Q: What does PBE give for Li₂NCl (P-6m2, hexagonal)?
A: The a is 3.404 Å, the lattice parameter c is 10.53 Å, the density is 1.990 g cm⁻³ and the mean distance to the closest neighbouring atom is 2.132 Å.

Q: What does PBE give for CrMo₂NbN₄ (P2/m, monoclinic) (biaxially strained by +3% in the (100) plane)?
A: The a is 4.831 Å, the unit cell dimension b is 2.950 Å, the lattice parameter c is 5.755 Å, the density is 7.953 g cm⁻³, the mean distance to the closest neighbouring atom is 2.159 Å and the minimum first-shell distance around Cr is 2.140 Å.

Q: What does PBE+D3(BJ) give for SnZrHf₂S₈ (P2/m, monoclinic) (biaxially strained by +3.6% in the (001) plane)?
A: The a is 6.532 Å, the unit cell dimension b is 3.753 Å, the lattice parameter c is 11.29 Å, the density is 4.942 g cm⁻³, the mean distance to the closest neighbouring atom is 2.577 Å and the minimum first-shell distance around Hf is 2.572 Å.

Q: What does PBE give for MgZn2O3 (Cmc21) (Cmc21 order with 33% unlike pairs)?
A: The a is 3.297 Å, the unit cell dimension b is 17.04 Å, the lattice parameter c is 5.264 Å, the density is 4.561 g cm⁻³ and the mean distance to the closest neighbouring atom is 1.993 Å.